DFT results

[mBEEF] cubic K2MnFeC6N6 (Fm-3m, no. 225): magnetic moment = 0.31 μB/atom
[r2SCAN meta-GGA] trigonal Au-Bi-Co-In compound AuBiCo6In4 (P3m1, no. 156): magnetic moment = 0.77 μB/atom
[EV93] anti-ThCr2Si2-type Dy2BiO2, at 2.5 GPa: magnetic moment = 1.96 μB/atom
[DFT (PBEsol)] hexagonal Co6BSn2 (P-62m, no. 189): magnetic moment = 0.65 μB/atom
[DFT-LDA] trigonal chromium niobium hafnium nitride (Cr3NbHf2N6) (P3m1, no. 156): magnetic moment = 0.55 μB/atom
[mTASK] monoclinic manganese osmium silicide (MnOsSi2) (P21, no. 4), at 12 GPa: magnetic moment = 0.75 μB/atom
[HISS] orthorhombic Mn-Fe-Pd-Ni compound MnFe8Pd2Ni (Pmm2, no. 25): magnetic moment = 2.47 μB/atom
[r2SCAN meta-GGA] monoclinic Sc-Fe-Co-Al compound Sc2Fe2CoAl (C2/m, no. 12), -1% biaxial strain in the (100) plane: magnetic moment = 0.64 μB/atom